At the CCSD(T)//ωB97X-D3(BJ) level, the dissociative attachment process e + IF$_{2}$ → F + IF⁻ in the gas phase (remark: not checked against measurements) shows a thermochemical threshold energy at 0 K of 0.04 eV.
At the LAK on r2SCAN geometries level, an O atom (bonded to 1 Ga and 3 Zn at 1.92 to 2.02 Å) in amorphous 1:1:2 indium-gallium-zinc oxide (pristine structure from quench run 3) (remark: such values missed their lab check; a learned potential made the glass) shows a quadrupole coupling C_Q of ¹⁷O of 0.94 MHz.